{"compound": "ZnInGaO4 (indium gallium zinc oxide)", "space_group": "R3m", "system": "hafnium incorporated on the indium sublattice, ordered model, charge +1, no free-carrier scattering, 1e20 defects/cm³, 300 K, relaxation-time approximation", "method": "r2SCAN + T-matrix and Boltzmann transport", "remark": "this method missed its lab check on dopants that give free carriers; the defect's scattering is probably a little low; the real, disordered material conducts heat much less well", "phonon mean free path (MFP) at which cumulative κ reaches 50% of the total [nm]": 140}